Computed values

Ca₂Ag (space group I4/mcm) was studied in r2SCAN, where its heat of formation equals -0.22 eV/atom.
Within r2SCAN+rVV10, RbPdInCl₆ (space group P312) is found to have a heat of formation of -1.38 eV/atom.
Within r2SCAN, Ce₂ThO₆ (space group Immm) is found to have a heat of formation of -3.87 eV/atom.
Ti₅P₃ (space group Pnma) was studied in r2SCAN, where its heat of formation equals -1.22 eV/atom.
ScTi₂Ir₃ (space group P4/mmm) was studied in r2SCAN, where its heat of formation equals -0.99 eV/atom.
Within r2SCAN, CaAuGe (space group Imm2) is found to have a heat of formation of -0.78 eV/atom.
In₁₁Te₁₆ (space group P-4m2) was studied in r2SCAN+rVV10, where its heat of formation equals -0.36 eV/atom.
Nb3WMo6 (space group P21/m) was studied in r2SCAN, where its heat of formation equals -0.10 eV/atom.
Within r2SCAN, Ag₆(PF₆)F₆ (space group R-3) is found to have a heat of formation of -1.70 eV/atom.
Within r2SCAN+U+rVV10, ordered Cs₁.₅Rb₀.₅MnCl₄ (space group P-3m1) is found to have a heat of formation of -1.98 eV/atom.
Ag₂SnCl₄ (space group I4₁/amd) was studied in r2SCAN+rVV10, where its heat of formation equals -0.86 eV/atom.
Within r2SCAN, Li₄PdHfO₆ (space group C2) is found to have a heat of formation of -2.20 eV/atom.
Y₃Pd₄Al₂ (space group C2/m) was studied in r2SCAN, where its heat of formation equals -0.90 eV/atom.
ScW₂Tc₃ (space group P4/mmm) was studied in r2SCAN, where its heat of formation equals -0.20 eV/atom.
Tl₃Sc₂VS₆ (space group C2/m) was studied in r2SCAN, where its heat of formation equals -1.35 eV/atom.
Within r2SCAN, Y₄GaPSe₂ (space group P2/m) is found to have a heat of formation of -1.70 eV/atom.
Within r2SCAN, HfIr₂Si₂ (space group I4/mmm) is found to have a heat of formation of -0.91 eV/atom.
Within r2SCAN+rVV10, Cs₂PaBr₆ (space group Fm-3m) is found to have a heat of formation of -1.96 eV/atom.
TlScSiS₄ (space group P2₁/m) was studied in r2SCAN, where its heat of formation equals -1.23 eV/atom.
Ag3GeSe2S2 (space group C2) was studied in r2SCAN, where its heat of formation equals -0.21 eV/atom.
Mg₂Ir₅SiB₂ (space group P4/mbm) was studied in r2SCAN, where its heat of formation equals -0.65 eV/atom.
Within r2SCAN, Ti₄Ta₄Nb₃ (space group C2/m) is found to have a heat of formation of 0.04 eV/atom.
TaGeAs (space group P4/nmm) was studied in r2SCAN, where its heat of formation equals -0.39 eV/atom.
K2ThPuSe4 (space group P2/m) was studied in r2SCAN+rVV10, where its heat of formation equals -1.84 eV/atom.
Zr2Te4O11Br2 (space group P-1) was studied in r2SCAN+rVV10, where its heat of formation equals -1.91 eV/atom.
Within r2SCAN, RuOF (space group P21/c) is found to have a heat of formation of -1.35 eV/atom.
Sr₃MgSi₂O₈ (space group C2/c) was studied in r2SCAN, where its heat of formation equals -3.26 eV/atom. Measurements on Sr3MgSi2O8 (P21/c) find a formation enthalpy of -1058.9 kcal/mol (298 K).
Cu2CrS4 (space group P-42m) was studied in r2SCAN+rVV10, where its heat of formation equals -0.43 eV/atom.
Y₈IrIn₂ (space group C2/m) was studied in r2SCAN, where its heat of formation equals -0.43 eV/atom.
MgAu₈In₂ (space group C2/m) was studied in r2SCAN, where its heat of formation equals -0.23 eV/atom.
Within r2SCAN, Y₂NbPt₃Si₄ (space group P-4m2) is found to have a heat of formation of -1.04 eV/atom.
Within r2SCAN+rVV10, C₁₂H₁₄O₂S (space group P-1) is found to have a heat of formation of -0.16 eV/atom.